Relaxed structures from a DFT study of an As vacancy near the interface of pseudomorphic Al0.25Ga0.75As on GaAs(001)

They can include metastable forms and reference structures, such as a clean host or a free molecule. Learned potentials proposed many of the starting structures, and made any amorphous part.

A periodic cell (Al12As95Ga84, charge +2, net moment 1 μB), relaxed in r2SCAN:
191
Lattice="11.3359 0 0 0 11.3359 0 0 0 34.0223" pbc="T T T"
As 1.412 1.439 0.708
As 7.078 1.446 0.721
As 4.253 4.279 0.714
As 9.916 4.281 0.709
As 1.404 7.129 0.724
As 7.08 7.108 0.708
As 4.246 9.951 0.712
As 9.918 9.953 0.716
Ga 2.832 0.034 2.134
Ga 8.505 0.036 2.137
Ga 5.665 2.868 2.146
Ga 11.331 2.86 2.125
Ga 2.825 5.697 2.119
Ga 8.504 5.702 2.127
Ga 5.67 8.536 2.12
Ga 0 8.56 2.157
As 1.413 4.276 3.537
As 4.241 7.119 3.529
As 9.919 7.118 3.55
As 7.081 9.955 3.542
As 4.237 1.453 3.562
As 9.925 1.454 3.561
As 7.105 4.279 3.559
As 1.4 10.009 3.591
Ga 5.68 5.719 4.928
Ga 11.311 5.662 4.946
Ga 2.843 8.562 4.934
Ga 5.665 0.034 4.956
Ga 2.782 2.84 4.975
Ga 8.529 2.862 4.994
Ga 8.506 8.548 4.952
Ga 0.007 0.122 5.055
As 4.274 4.236 6.348
As 1.376 7.133 6.338
As 7.087 1.441 6.378
As 9.943 4.284 6.43
As 7.066 7.137 6.353
As 4.231 9.971 6.376
As 9.927 9.954 6.381
As 1.362 1.608 6.548
Ga 3.08 5.942 7.528
Ga 8.482 5.721 7.748
Ga 2.78 0.036 7.777
Ga 8.531 0.049 7.788
Ga 5.706 2.866 7.81
Ga 11.309 8.523 7.812
Ga 5.683 8.569 7.77
Ga 0.066 3.198 8.152
As 4.272 1.397 9.172
As 9.948 1.469 9.213
As 7.13 4.253 9.201
As 9.944 7.031 9.187
As 4.289 7.123 9.227
As 1.418 9.917 9.203
As 7.13 9.925 9.198
Ga 0.059 5.286 10.254
Ga 5.704 5.641 10.594
Ga 2.777 8.459 10.635
Ga 8.526 8.458 10.615
Ga 5.675 11.282 10.634
Ga 11.307 11.316 10.593
Ga 8.489 2.785 10.655
Ga 3.03 2.595 10.841
As 1.35 6.886 11.852
As 7.066 1.371 12.044
As 9.944 4.221 11.982
As 4.269 4.264 12.041
As 7.086 7.066 12.024
As 4.233 9.87 12.022
As 9.922 9.886 12.02
As 1.374 1.364 12.062
Ga 0.001 8.38 13.349
Ga 8.525 5.643 13.414
Ga 2.784 5.659 13.421
Ga 5.675 2.788 13.471
Ga 11.31 2.832 13.46
Ga 5.661 8.471 13.451
Ga 2.84 11.275 13.47
Ga 8.502 11.294 13.454
As 7.101 4.227 14.841
As 4.232 7.048 14.839
As 9.923 7.049 14.843
As 1.396 9.826 14.81
As 4.239 1.384 14.867
As 9.915 1.383 14.856
As 1.416 4.223 14.86
As 7.08 9.885 14.861
Ga 11.334 11.277 16.249
Ga 2.825 2.805 16.288
Ga 8.501 2.802 16.281
Ga 5.663 5.636 16.259
Ga 11.333 5.639 16.277
Ga 2.828 8.466 16.273
Ga 8.504 8.468 16.273
Ga 5.667 11.305 16.283
As 1.406 1.37 17.673
As 7.079 1.391 17.691
As 4.252 4.226 17.685
As 9.915 4.226 17.688
As 1.41 7.057 17.69
As 7.077 7.053 17.677
As 4.243 9.89 17.684
As 9.917 9.889 17.684
Ga 5.665 2.812 19.115
Ga 11.332 2.799 19.103
Ga 2.833 5.644 19.111
Ga 8.495 5.644 19.11
Ga 5.665 8.476 19.106
Ga 11.334 8.478 19.114
Ga 2.83 11.31 19.111
Ga 8.502 11.312 19.11
As 4.242 1.399 20.524
As 9.911 1.399 20.527
As 1.414 4.223 20.519
As 7.082 4.23 20.528
As 4.244 7.068 20.526
As 9.909 7.068 20.525
As 1.414 9.897 20.528
As 7.082 9.896 20.522
Al 11.334 5.649 21.94
Al 5.665 5.654 21.947
Al 5.666 11.32 21.943
Al 11.334 11.321 21.947
Ga 2.83 2.818 21.959
Ga 8.499 2.819 21.96
Ga 2.832 8.487 21.96
Ga 8.498 8.487 21.959
As 1.408 1.404 23.367
As 7.075 1.403 23.365
As 4.248 4.245 23.365
As 9.918 4.245 23.365
As 1.407 7.069 23.363
As 7.076 7.072 23.366
As 4.25 9.913 23.365
As 9.916 9.913 23.366
Ga 5.665 2.829 24.795
Ga 11.333 2.829 24.795
Ga 2.83 5.662 24.794
Ga 8.5 5.663 24.794
Ga 5.665 8.497 24.795
Ga 11.333 8.496 24.794
Ga 2.832 11.331 24.795
Ga 8.499 11.331 24.795
As 4.243 1.419 26.211
As 9.912 1.419 26.21
As 1.413 4.249 26.21
As 7.081 4.249 26.21
As 4.243 7.087 26.209
As 9.912 7.087 26.211
As 1.413 9.917 26.21
As 7.081 9.917 26.21
Al 5.666 0.005 27.63
Al 11.334 0.006 27.631
Ga 2.83 2.839 27.642
Ga 8.5 2.839 27.643
Al 5.665 5.673 27.63
Al 11.334 5.673 27.63
Ga 2.832 8.507 27.642
Ga 8.499 8.507 27.642
As 1.407 1.426 29.054
As 7.076 1.423 29.05
As 4.248 4.265 29.05
As 9.918 4.265 29.052
As 1.408 7.091 29.05
As 7.075 7.093 29.052
As 4.25 9.932 29.051
As 9.916 9.933 29.05
Ga 2.832 0.015 30.477
Ga 8.499 0.015 30.478
Ga 5.665 2.848 30.475
Ga 11.333 2.852 30.482
Ga 2.832 5.683 30.478
Ga 8.499 5.683 30.477
Ga 5.666 8.518 30.48
Ga 11.333 8.516 30.475
As 4.247 1.437 31.895
As 9.911 1.438 31.897
As 1.414 4.274 31.902
As 7.08 4.269 31.892
As 4.244 7.105 31.897
As 9.913 7.107 31.894
As 1.412 9.937 31.892
As 7.081 9.939 31.899
Al 5.667 0.027 33.317
Al 11.334 0.022 33.31
Ga 2.835 2.857 33.32
Ga 8.495 2.858 33.32
Al 5.666 5.69 33.31
Al 11.333 5.702 33.319
Ga 2.83 8.527 33.319
Ga 8.503 8.527 33.321

A periodic cell (Al12As95Ga84, charge +1), relaxed in r2SCAN:
191
Lattice="11.3359 0 0 0 11.3359 0 0 0 34.0223" pbc="T T T"
As 1.44 1.412 0.708
As 7.112 1.414 0.715
As 4.295 4.245 0.722
As 9.943 4.252 0.707
As 1.439 7.085 0.713
As 7.11 7.078 0.71
As 4.276 9.921 0.706
As 9.95 9.918 0.72
Ga 2.866 0.004 2.122
Ga 8.535 0.005 2.131
Ga 0.023 2.831 2.119
Ga 2.86 5.661 2.113
Ga 8.533 5.668 2.128
Ga 0.031 8.502 2.14
Ga 5.699 8.506 2.114
Ga 5.722 2.836 2.15
As 4.283 1.418 3.549
As 1.439 4.25 3.536
As 4.284 7.076 3.528
As 7.117 9.918 3.541
As 9.955 1.423 3.56
As 7.17 4.237 3.588
As 9.953 7.072 3.56
As 1.441 9.941 3.559
Ga 5.711 0.006 4.949
Ga 2.825 2.81 4.942
Ga 5.726 5.68 4.93
Ga 2.884 8.515 4.924
Ga 0.027 0.029 4.991
Ga 8.62 2.842 5.049
Ga 0.003 5.618 4.971
Ga 8.533 8.502 4.952
As 4.296 4.212 6.337
As 1.4 7.109 6.348
As 1.446 1.445 6.431
As 7.118 1.427 6.381
As 7.135 7.068 6.375
As 4.3 9.902 6.354
As 9.941 9.923 6.378
As 10.105 4.2 6.544
Ga 3.105 5.913 7.529
Ga 2.883 11.319 7.747
Ga 8.55 0.031 7.787
Ga 5.687 2.81 7.811
Ga 8.536 5.617 7.775
Ga 0.029 8.541 7.809
Ga 5.732 8.518 7.769
Ga 0.358 2.909 8.149
As 4.196 1.444 9.188
As 9.97 1.449 9.214
As 7.082 4.254 9.204
As 4.286 7.123 9.228
As 9.9 7.105 9.173
As 1.418 9.965 9.203
As 7.091 9.964 9.198
Ga 2.459 2.897 10.266
Ga 5.624 0.025 10.617
Ga 8.481 2.808 10.595
Ga 5.625 5.614 10.635
Ga 2.805 8.538 10.596
Ga 8.449 8.509 10.637
Ga 11.286 11.326 10.654
Ga 11.106 5.853 10.833
As 4.056 4.187 11.859
As 1.386 1.443 11.985
As 7.052 1.421 12.022
As 1.428 7.101 12.041
As 7.036 7.068 12.025
As 4.231 9.921 12.026
As 9.874 9.903 12.046
As 9.867 4.211 12.063
Ga 2.81 0.023 13.418
Ga 5.549 2.835 13.355
Ga 2.824 5.62 13.426
Ga 8.46 0.001 13.457
Ga 11.332 2.81 13.464
Ga 8.441 5.676 13.474
Ga 5.636 8.497 13.454
Ga 11.289 8.509 13.473
As 4.214 1.422 14.847
As 6.995 4.23 14.815
As 4.213 7.069 14.843
As 1.394 9.934 14.844
As 9.883 1.414 14.861
As 1.39 4.25 14.864
As 9.885 7.075 14.871
As 7.052 9.914 14.864
Ga 5.635 0.002 16.274
Ga 2.805 2.832 16.285
Ga 8.443 2.832 16.258
Ga 5.632 5.664 16.273
Ga 11.307 5.66 16.288
Ga 2.802 8.498 16.267
Ga 8.47 8.502 16.292
Ga 11.304 11.335 16.281
As 1.389 1.411 17.692
As 7.051 1.413 17.69
As 4.226 4.248 17.694
As 9.875 4.244 17.679
As 1.389 7.083 17.689
As 7.053 7.075 17.689
As 4.222 9.915 17.683
As 9.896 9.917 17.695
Ga 8.478 0 19.113
Ga 5.644 2.833 19.117
Ga 11.302 2.83 19.106
Ga 2.81 5.668 19.113
Ga 8.476 5.664 19.114
Ga 5.642 8.5 19.11
Ga 11.314 8.499 19.118
Ga 2.81 11.33 19.113
As 4.228 1.413 20.53
As 9.896 1.415 20.532
As 1.393 4.245 20.523
As 7.068 4.244 20.533
As 4.229 7.084 20.53
As 9.896 7.081 20.529
As 1.4 9.912 20.533
As 7.066 9.912 20.527
Al 5.652 5.667 21.946
Al 11.32 5.666 21.945
Al 5.653 11.334 21.945
Al 11.321 11.334 21.946
Ga 2.815 2.832 21.956
Ga 8.487 2.833 21.962
Ga 2.82 8.5 21.962
Ga 8.486 8.5 21.959
As 1.401 1.409 23.369
As 7.069 1.408 23.37
As 4.243 4.251 23.367
As 9.913 4.252 23.37
As 1.401 7.076 23.369
As 7.07 7.077 23.369
As 4.245 9.919 23.37
As 9.912 9.919 23.369
Ga 5.661 2.832 24.791
Ga 11.33 2.833 24.793
Ga 2.827 5.666 24.792
Ga 8.496 5.667 24.793
Ga 5.662 8.5 24.793
Ga 11.329 8.5 24.792
Ga 2.828 11.335 24.792
Ga 8.496 11.334 24.792
As 4.248 1.415 26.213
As 9.916 1.415 26.213
As 1.417 4.246 26.213
As 7.085 4.245 26.213
As 4.248 7.082 26.212
As 9.916 7.082 26.213
As 1.417 9.914 26.213
As 7.085 9.913 26.213
Al 0.004 0 27.626
Ga 2.837 2.833 27.637
Ga 8.506 2.833 27.637
Al 0.003 5.666 27.626
Al 5.671 5.667 27.625
Ga 2.838 8.5 27.637
Ga 8.505 8.501 27.637
Al 5.671 11.335 27.625
As 1.421 1.41 29.053
As 7.089 1.409 29.051
As 4.262 4.252 29.051
As 9.933 4.251 29.054
As 1.421 7.077 29.052
As 7.088 7.078 29.052
As 4.264 9.919 29.052
As 9.93 9.92 29.051
Ga 2.847 -0.001 30.47
Ga 8.515 -0.001 30.471
Ga 0.015 2.833 30.475
Ga 5.68 2.833 30.468
Ga 2.847 5.667 30.471
Ga 8.514 5.668 30.47
Ga 0.012 8.501 30.468
Ga 5.681 8.502 30.472
As 4.269 1.414 31.893
As 9.935 1.413 31.897
As 1.439 4.248 31.902
As 7.101 4.247 31.892
As 4.267 7.082 31.896
As 9.935 7.084 31.894
As 1.433 9.915 31.892
As 7.104 9.916 31.898
Al 5.691 0.003 33.308
Ga 2.865 2.832 33.317
Ga 8.521 2.834 33.31
Al 0.02 5.671 33.307
Al 5.691 5.666 33.306
Ga 2.853 8.502 33.309
Ga 8.527 8.503 33.315
Al 0.022 11.332 33.307

A periodic cell (Al12As95Ga84, charge -1), relaxed in r2SCAN:
191
Lattice="11.3359 0 0 0 11.3359 0 0 0 34.0223" pbc="T T T"
As 7.076 1.421 0.74
As 4.247 4.257 0.732
As 9.929 4.252 0.732
As 7.088 7.075 0.74
As 4.249 9.92 0.739
As 9.927 9.925 0.739
As 1.422 1.393 0.75
As 1.404 7.103 0.751
Ga 8.508 0.008 2.162
Ga 0.015 2.838 2.164
Ga 5.652 2.837 2.172
Ga 2.818 5.664 2.163
Ga 8.518 5.665 2.172
Ga 0.005 8.536 2.205
Ga 5.661 8.494 2.161
Ga 2.828 11.303 2.205
As 4.226 1.422 3.592
As 9.942 1.418 3.573
As 1.416 4.252 3.591
As 7.084 4.252 3.574
As 4.229 7.084 3.572
As 9.944 7.079 3.593
As 7.084 9.92 3.557
As 1.416 9.92 3.684
Ga 8.52 2.829 4.981
Ga 5.649 5.674 4.981
Ga 8.516 8.515 4.976
Ga 5.653 11.324 4.977
Ga 0.025 0.1 5.1
Ga 2.809 2.831 5.052
Ga 0.024 5.671 5.053
Ga 2.809 8.402 5.099
As 7.127 1.374 6.359
As 4.28 4.234 6.409
As 9.889 4.269 6.41
As 7.042 7.129 6.359
As 4.209 9.942 6.4
As 9.96 9.896 6.4
As 1.332 1.623 6.598
As 1.501 6.88 6.598
Ga 2.793 0.059 7.803
Ga 5.726 2.797 7.751
Ga 8.444 5.706 7.752
Ga 0.041 8.444 7.803
Ga 5.64 8.526 7.797
Ga 8.529 11.312 7.797
Ga 11.25 3.228 8.221
Ga 2.919 5.275 8.22
As 9.887 1.421 9.218
As 4.264 1.453 9.172
As 7.085 4.252 9.2
As 4.283 7.082 9.218
As 9.905 7.05 9.172
As 1.417 9.919 9.207
As 7.085 9.919 9.198
Ga 2.912 3.283 10.188
Ga 11.257 5.221 10.19
Ga 0.039 0.067 10.606
Ga 8.447 2.788 10.635
Ga 5.723 5.715 10.635
Ga 2.794 8.437 10.606
Ga 8.537 8.511 10.609
Ga 5.632 11.328 10.609
As 1.515 1.63 11.806
As 1.318 6.873 11.806
As 7.045 1.377 12.043
As 9.889 4.219 11.997
As 4.28 4.284 11.997
As 7.124 7.126 12.043
As 4.208 9.903 11.999
As 9.961 9.937 11.999
Ga 2.812 0.099 13.307
Ga 0.021 8.403 13.307
Ga 0.03 2.823 13.352
Ga 5.646 2.826 13.419
Ga 2.803 5.68 13.353
Ga 8.523 5.677 13.42
Ga 5.652 8.52 13.426
Ga 8.517 11.319 13.426
As 1.417 9.919 14.72
As 4.227 1.42 14.833
As 9.942 1.422 14.811
As 1.417 4.251 14.813
As 7.085 4.251 14.823
As 4.225 7.082 14.811
As 9.941 7.084 14.833
As 7.085 9.919 14.846
Ga 5.661 0.007 16.243
Ga 2.818 2.841 16.244
Ga 8.515 2.835 16.231
Ga 0.015 5.662 16.24
Ga 5.654 5.667 16.228
Ga 2.829 8.536 16.201
Ga 8.508 8.496 16.247
Ga 0.004 11.303 16.197
As 1.407 1.395 17.649
As 1.423 7.104 17.649
As 7.087 1.423 17.66
As 4.247 4.253 17.666
As 9.925 4.253 17.666
As 7.078 7.077 17.66
As 4.246 9.922 17.662
As 9.926 9.919 17.662
Ga 2.83 0.001 19.081
Ga 8.503 0.002 19.077
Ga 5.669 2.838 19.081
Ga 11.334 2.821 19.074
Ga 2.834 5.681 19.075
Ga 8.5 5.665 19.081
Ga 0.003 8.501 19.081
Ga 5.666 8.501 19.077
As 4.249 1.419 20.51
As 9.916 1.417 20.514
As 1.418 4.249 20.5
As 7.086 4.25 20.516
As 4.25 7.089 20.515
As 9.916 7.086 20.51
As 1.418 9.918 20.515
As 7.086 9.918 20.507
Al -0.001 0 21.929
Al 5.668 0 21.925
Ga 2.834 2.838 21.933
Ga 8.501 2.833 21.941
Al -0.001 5.665 21.922
Al 5.668 5.669 21.93
Ga 2.834 8.503 21.941
Ga 8.501 8.502 21.936
As 1.413 1.415 23.358
As 7.079 1.412 23.36
As 4.254 4.256 23.36
As 9.924 4.256 23.359
As 1.411 7.079 23.357
As 7.081 7.082 23.36
As 4.256 9.925 23.36
As 9.922 9.923 23.36
Ga 2.834 0.002 24.785
Ga 8.501 0 24.786
Ga 0 2.835 24.785
Ga 5.667 2.834 24.786
Ga 2.833 5.668 24.785
Ga 8.502 5.669 24.786
Ga -0.001 8.501 24.785
Ga 5.668 8.503 24.786
As 4.249 1.419 26.213
As 9.918 1.419 26.212
As 1.418 4.25 26.213
As 7.086 4.25 26.212
As 4.249 7.086 26.212
As 9.918 7.086 26.213
As 1.418 9.918 26.212
As 7.086 9.918 26.213
Al 0 0.001 27.632
Al 5.668 0 27.632
Ga 2.833 2.835 27.645
Ga 8.502 2.834 27.644
Al 0 5.668 27.632
Al 5.667 5.669 27.631
Ga 2.834 8.501 27.644
Ga 8.501 8.503 27.644
As 1.411 1.415 29.062
As 7.081 1.412 29.06
As 4.255 4.255 29.06
As 9.923 4.256 29.06
As 1.413 7.079 29.062
As 7.079 7.082 29.06
As 4.256 9.923 29.06
As 9.922 9.924 29.06
Ga 2.834 0 30.489
Ga 8.502 0 30.492
Ga -0.001 2.838 30.495
Ga 5.668 2.833 30.488
Ga 2.834 5.665 30.495
Ga 8.501 5.669 30.489
Ga 0 8.503 30.488
Ga 5.668 8.503 30.492
As 4.251 1.416 31.911
As 9.917 1.418 31.915
As 1.418 4.25 31.923
As 7.085 4.25 31.91
As 4.25 7.086 31.915
As 9.917 7.088 31.911
As 1.418 9.918 31.91
As 7.086 9.918 31.918
Al 0.003 0.001 33.336
Al 5.666 0.001 33.34
Ga 8.5 2.837 33.346
Al 0.001 5.68 33.341
Al 5.669 5.666 33.336
Ga 2.83 8.501 33.347
Ga 2.834 2.821 33.352
Ga 8.504 8.501 33.351

A periodic cell (Al12As95Ga84, net moment 1 μB), relaxed in r2SCAN:
191
Lattice="11.3359 0 0 0 11.3359 0 0 0 34.0223" pbc="T T T"
As 1.396 1.437 0.719
As 7.061 1.442 0.727
As 4.236 4.277 0.72
As 9.895 4.28 0.726
As 1.391 7.118 0.729
As 7.062 7.103 0.718
As 4.23 9.948 0.725
As 9.905 9.947 0.719
Ga 8.487 0.028 2.14
Ga 11.321 2.865 2.139
Ga 2.807 5.689 2.139
Ga 5.646 8.522 2.138
Ga 2.811 0.028 2.154
Ga 5.645 2.863 2.155
Ga 8.467 5.69 2.155
Ga 11.319 8.549 2.161
As 7.061 9.948 3.547
As 4.216 1.456 3.576
As 9.905 1.451 3.556
As 1.4 4.272 3.563
As 7.043 4.282 3.592
As 4.221 7.107 3.553
As 9.901 7.109 3.554
As 1.39 9.978 3.599
Ga 5.643 0.029 4.964
Ga 11.323 0.098 5.032
Ga 2.803 2.867 5.019
Ga 8.493 2.858 4.981
Ga 5.59 5.69 5.014
Ga 11.316 5.693 4.973
Ga 2.814 8.52 4.977
Ga 8.481 8.531 4.956
As 7.06 1.445 6.381
As 9.915 4.278 6.399
As 1.399 7.093 6.394
As 7.048 7.119 6.364
As 4.222 9.954 6.382
As 9.896 9.958 6.369
As 1.359 1.563 6.514
As 4.141 4.306 6.484
Ga 2.773 0.017 7.785
Ga 8.486 0.025 7.786
Ga 5.661 2.892 7.783
Ga 8.481 5.711 7.755
Ga 5.647 8.528 7.784
Ga 11.3 8.517 7.76
Ga 2.647 5.672 8.007
Ga 11.331 3.078 8.06
As 4.281 1.39 9.166
As 9.907 1.419 9.211
As 7.116 4.251 9.199
As 9.983 7.017 9.166
As 4.257 7.1 9.206
As 1.417 9.891 9.199
As 7.118 9.891 9.192
Ga 0.296 5.302 10.054
Ga 8.523 2.824 10.644
Ga 5.699 5.679 10.574
Ga 8.558 8.444 10.6
Ga 2.832 8.466 10.637
Ga 5.704 11.292 10.629
Ga 11.324 11.305 10.575
Ga 3.055 2.614 10.826
As 10.055 4.275 11.878
As 1.378 6.917 11.853
As 1.391 1.375 12.039
As 7.098 1.395 12.034
As 4.293 4.276 12.039
As 7.114 7.064 12.018
As 4.261 9.895 12.029
As 9.939 9.886 12.016
Ga 0.028 8.391 13.342
Ga 11.323 2.858 13.415
Ga 8.594 5.637 13.356
Ga 2.802 5.675 13.408
Ga 5.691 8.478 13.437
Ga 8.522 11.305 13.439
Ga 5.701 2.802 13.461
Ga 2.86 11.296 13.459
As 9.94 1.402 14.836
As 1.432 4.231 14.846
As 7.146 4.244 14.814
As 4.258 7.058 14.832
As 9.945 7.054 14.833
As 1.418 9.846 14.806
As 4.26 1.401 14.864
As 7.101 9.896 14.855
Ga 5.697 5.646 16.236
Ga 0.017 11.295 16.234
Ga 2.841 2.821 16.276
Ga 8.522 2.812 16.262
Ga 0.017 5.646 16.263
Ga 2.85 8.477 16.26
Ga 8.525 8.475 16.258
Ga 5.685 11.315 16.273
As 1.423 1.384 17.67
As 7.098 1.403 17.683
As 4.276 4.24 17.672
As 9.934 4.235 17.682
As 1.429 7.067 17.682
As 7.097 7.063 17.673
As 4.26 9.901 17.681
As 9.936 9.901 17.675
Ga 0.01 2.81 19.096
Ga 5.68 2.821 19.102
Ga 2.853 5.654 19.097
Ga 8.512 5.651 19.101
Ga 0.013 8.487 19.101
Ga 5.681 8.484 19.097
Ga 2.843 11.32 19.102
Ga 8.517 11.32 19.098
As 4.256 1.408 20.521
As 9.924 1.406 20.525
As 1.43 4.234 20.514
As 7.094 4.239 20.526
As 4.258 7.076 20.524
As 9.924 7.076 20.522
As 1.426 9.906 20.526
As 7.095 9.905 20.52
Al 0.009 5.656 21.933
Al 5.675 5.66 21.941
Al 0.007 11.327 21.941
Al 5.675 11.327 21.936
Ga 2.84 2.825 21.951
Ga 8.508 2.825 21.953
Ga 2.841 8.493 21.953
Ga 8.508 8.493 21.951
As 1.415 1.409 23.366
As 7.082 1.408 23.365
As 4.257 4.251 23.366
As 9.927 4.252 23.363
As 1.414 7.075 23.363
As 7.083 7.077 23.366
As 4.258 9.92 23.365
As 9.925 9.919 23.366
Ga 2.835 -0.001 24.79
Ga 0.001 2.833 24.79
Ga 5.669 2.832 24.79
Ga 2.835 5.666 24.789
Ga 8.504 5.666 24.789
Ga 0.001 8.499 24.789
Ga 5.669 8.501 24.79
Ga 8.503 11.334 24.79
As 4.246 1.422 26.213
As 9.914 1.422 26.212
As 1.415 4.253 26.212
As 7.083 4.253 26.212
As 4.246 7.09 26.212
As 9.914 7.09 26.213
As 1.415 9.921 26.212
As 7.083 9.921 26.212
Al 5.664 0.005 27.628
Al 11.332 0.006 27.629
Ga 2.829 2.84 27.641
Ga 8.498 2.84 27.64
Al 5.663 5.674 27.629
Al 11.332 5.673 27.628
Ga 2.83 8.507 27.64
Ga 8.497 8.508 27.64
As 1.403 1.425 29.057
As 7.072 1.423 29.054
As 4.245 4.267 29.056
As 9.914 4.266 29.055
As 1.404 7.091 29.054
As 7.071 7.092 29.055
As 4.247 9.934 29.054
As 9.913 9.935 29.055
Ga 2.825 0.013 30.478
Ga 8.491 0.013 30.48
Ga 5.658 2.846 30.478
Ga 11.326 2.85 30.482
Ga 2.822 5.681 30.482
Ga 8.492 5.681 30.478
Ga 5.658 8.515 30.481
Ga 11.326 8.515 30.478
As 4.237 1.434 31.901
As 9.902 1.437 31.902
As 1.401 4.272 31.909
As 7.071 4.267 31.899
As 4.234 7.105 31.903
As 9.903 7.104 31.9
As 1.404 9.935 31.899
As 7.071 9.936 31.905
Al 5.652 0.021 33.324
Al 11.323 0.02 33.316
Ga 2.821 2.852 33.327
Ga 8.485 2.855 33.329
Al 5.652 5.685 33.316
Al 11.315 5.695 33.328
Ga 2.817 8.523 33.329
Ga 8.488 8.52 33.328

A periodic cell (Al12As95Ga84, charge -2, net moment 1 μB), relaxed in r2SCAN:
191
Lattice="11.3359 0 0 0 11.3359 0 0 0 34.0223" pbc="T T T"
As 1.414 1.411 0.735
As 7.074 1.426 0.73
As 4.241 4.267 0.723
As 9.928 4.259 0.723
As 1.403 7.107 0.742
As 7.08 7.085 0.727
As 4.248 9.928 0.728
As 9.92 9.936 0.726
Ga 8.504 0.015 2.163
Ga 0.009 2.847 2.168
Ga 5.649 2.845 2.163
Ga 2.818 5.675 2.168
Ga 8.51 5.674 2.16
Ga -0.001 8.545 2.191
Ga 5.658 8.503 2.161
Ga 2.825 11.323 2.186
As 4.231 1.424 3.576
As 9.93 1.425 3.571
As 1.413 4.261 3.586
As 7.077 4.262 3.554
As 4.231 7.097 3.572
As 9.928 7.097 3.569
As 1.409 9.944 3.643
As 7.079 9.928 3.558
Ga 2.825 2.837 5.04
Ga 8.498 2.842 4.978
Ga 0.006 5.696 5.03
Ga 5.651 5.675 4.987
Ga 8.507 8.52 4.984
Ga 5.652 11.334 4.989
Ga 0.023 0.096 5.088
Ga 2.797 8.447 5.069
As 7.108 1.392 6.377
As 4.269 4.252 6.402
As 9.881 4.277 6.376
As 7.049 7.127 6.373
As 4.212 9.948 6.406
As 9.947 9.91 6.402
As 1.484 6.944 6.528
As 1.348 1.602 6.56
Ga 2.803 0.071 7.819
Ga 5.685 2.813 7.774
Ga 8.473 5.706 7.767
Ga 0.028 8.447 7.8
Ga 5.626 8.511 7.818
Ga 8.528 11.331 7.815
Ga 0.002 3.266 8.139
Ga 2.753 5.253 8.148
As 4.197 1.516 9.223
As 9.928 1.452 9.185
As 7.089 4.251 9.199
As 4.234 7.036 9.176
As 9.983 6.986 9.203
As 1.419 9.916 9.207
As 7.086 9.915 9.204
Ga 0.09 5.086 10.205
Ga 2.733 3.337 10.313
Ga 5.616 0.013 10.599
Ga 0.03 0.061 10.599
Ga 8.476 2.79 10.621
Ga 5.692 5.703 10.612
Ga 2.809 8.423 10.598
Ga 8.561 8.474 10.594
As 1.34 6.881 11.836
As 1.496 1.569 11.877
As 7.06 1.379 12.031
As 9.912 4.212 12.002
As 4.289 4.274 12.021
As 7.118 7.105 12.025
As 4.216 9.897 11.998
As 9.962 9.921 11.996
Ga 2.808 0.056 13.338
Ga 0.038 8.404 13.314
Ga 0.013 2.801 13.377
Ga 5.665 2.824 13.421
Ga 2.828 5.685 13.368
Ga 8.526 5.661 13.406
Ga 5.663 8.51 13.414
Ga 8.518 11.309 13.415
As 4.238 1.409 14.834
As 9.933 1.402 14.834
As 1.423 4.244 14.817
As 7.098 4.243 14.839
As 4.243 7.084 14.831
As 9.941 7.077 14.829
As 1.419 9.898 14.762
As 7.089 9.911 14.847
Ga 5.665 0 16.242
Ga 2.825 2.833 16.239
Ga 8.518 2.826 16.244
Ga 0.017 5.655 16.235
Ga 5.666 5.661 16.234
Ga 2.836 8.519 16.221
Ga 8.514 8.487 16.243
Ga 0.008 11.295 16.213
As 1.413 1.393 17.659
As 7.088 1.413 17.673
As 4.251 4.247 17.672
As 9.932 4.247 17.675
As 1.424 7.088 17.663
As 7.086 7.072 17.67
As 4.253 9.918 17.674
As 9.927 9.909 17.673
Ga 0.007 2.819 19.08
Ga 5.67 2.832 19.085
Ga 2.836 5.669 19.081
Ga 8.507 5.66 19.084
Ga 0.006 8.492 19.085
Ga 5.672 8.496 19.082
Ga 2.835 11.334 19.084
Ga 8.506 11.33 19.082
As 4.252 1.416 20.52
As 9.92 1.413 20.52
As 1.422 4.244 20.515
As 7.089 4.246 20.521
As 4.253 7.083 20.519
As 9.921 7.08 20.52
As 1.421 9.914 20.52
As 7.089 9.914 20.518
Ga 2.837 2.833 21.94
Ga 8.505 2.83 21.94
Al 0.003 5.661 21.929
Al 5.671 5.666 21.931
Ga 2.837 8.5 21.94
Ga 8.505 8.498 21.94
Al 0.003 11.332 21.931
Al 5.67 11.333 21.93
As 1.414 1.413 23.363
As 7.082 1.411 23.364
As 4.257 4.254 23.364
As 9.924 4.253 23.364
As 1.414 7.078 23.362
As 7.083 7.08 23.364
As 4.257 9.922 23.364
As 9.924 9.921 23.364
Ga 2.835 0 24.786
Ga 8.503 -0.001 24.787
Ga 0.001 2.833 24.787
Ga 5.669 2.834 24.787
Ga 2.835 5.668 24.786
Ga 8.503 5.667 24.786
Ga 0.002 8.501 24.786
Ga 5.669 8.502 24.786
As 4.249 1.42 26.213
As 9.918 1.419 26.213
As 1.418 4.251 26.213
As 7.086 4.251 26.213
As 4.25 7.088 26.213
As 9.918 7.087 26.213
As 1.418 9.919 26.213
As 7.086 9.919 26.213
Al 0 0.003 27.632
Al 5.668 0.002 27.631
Ga 2.834 2.836 27.643
Ga 8.502 2.836 27.643
Al 0 5.67 27.631
Al 5.668 5.67 27.631
Ga 2.834 8.504 27.643
Ga 8.502 8.504 27.643
As 1.411 1.418 29.059
As 7.079 1.416 29.056
As 4.255 4.259 29.056
As 9.921 4.26 29.056
As 1.412 7.084 29.058
As 7.079 7.085 29.057
As 4.254 9.928 29.056
As 9.922 9.927 29.056
Ga 2.833 0.005 30.488
Ga 8.5 0.004 30.488
Ga 5.667 2.838 30.488
Ga 11.333 2.843 30.49
Ga 2.833 5.671 30.488
Ga 8.501 5.673 30.488
Ga 5.666 8.507 30.489
Ga 11.335 8.507 30.488
As 4.248 1.424 31.906
As 9.914 1.425 31.905
As 1.415 4.258 31.91
As 7.083 4.256 31.905
As 4.246 7.092 31.906
As 9.915 7.093 31.906
As 1.416 9.924 31.905
As 7.083 9.924 31.908
Al -0.001 0.01 33.331
Al 5.664 0.007 33.335
Ga 2.828 2.835 33.346
Ga 8.499 2.842 33.345
Al 0.001 5.684 33.337
Al 5.664 5.673 33.331
Ga 2.829 8.507 33.346
Ga 8.5 8.509 33.346
